At the DFT (PBEsol) level, Ba2CoZnO2S2 (space group P3m1) (+3.6% biaxial strain in the (0001) plane) shows a hole effective mass (harmonic mean over directions) of 1.699 m₀, a maximum site-projected spin moment of 2.329 Bohr magnetons, an elastic strain energy of 16.79 meV per atom and an average of the two in-plane principal stresses (tension taken as positive) of 3.663 GPa.
According to vdW-DF-C09, YSeCl (space group Pmmn, orthorhombic) (remark: doubtful) has a hole effective mass (harmonic mean over directions) of 0.658 m₀.
At the mBEEF level, Cd₃Pb₂Se₅ (space group Imm2, orthorhombic) shows a hole effective mass (harmonic mean over directions) of 0.907 m₀.
According to DFT (PBEsol), Ca₄H₆BrCl (space group C2/m, monoclinic) (+3% uniaxial strain along [010], other dimensions held) has a hole effective mass (harmonic mean over directions) of 0.210 m₀, an elastic strain energy of 2.738 meV per atom and a tension-positive uniaxial stress of 2.571 GPa.